DFT results

GGA-PBEsol predicts that Ba1 In1 Sr2 (space group I4/mmm, tetragonal) has a volume of 44 Å³ per atom. LDA predicts that N2 Nb1 Ti2 W1 (space group P4mm, tetragonal) has a volume of 12 Å³ per atom. r²SCAN gives cubic Pt3Al ((001) in-plane biaxial strain of -1.2%) a volume of 15 Å³ per atom. vdW-DF-C09 gives F6 Li1 Rb1 Zn1 (space group P312, trigonal) a volume of 15 Å³ per atom. r²SCAN predicts that Mo2CuC (space group P63/mmc) has a volume of 13 Å³ per atom. r²SCAN predicts that Au2 In2 Pb1 Sb1 (space group R3m, rhombohedral) has a volume of 26 Å³ per atom. r²SCAN predicts that Fe2RhAu (space group C2/m) has a volume of 14 Å³ per atom. r²SCAN gives B1 Na1 S4 Si1 (space group I-4, tetragonal) a volume of 20 Å³ per atom.